DFT results

* wurtzite gallium nitride in P6_3mc, No. 186, N-Mn pair (N_{i}–Mn_{Ga}), charge 0, spin 5/2, about C1 symmetry, nucleus: Ga with 4 N at 1.93 to 1.96 Å, 3.1 Å from the atom with the most spin: DFT-HSE06 (remark: a state with opposed spins is lower; not HSE06's ground state; the isotropic part lacks core polarization) gallium-69 contact hyperfine constant 9.84 MHz, b(⁶⁹Ga) (axial hf term, A∥ = a + 2b) 0.79 MHz